First-principles data

Calculations on La2NiRhGe6 in Amm2 with r2SCAN yield a mean distance from Ni to its 5 nearest neighbours of 2.373 Å.
Calculations on monoclinic CuNiGe₃O₈ in Cm, monoclinic with HSE06 yield a mean distance from Ni to its 5 nearest neighbours of 2.045 Å and a mean distance from Cu to its 5 nearest neighbours of 2.040 Å.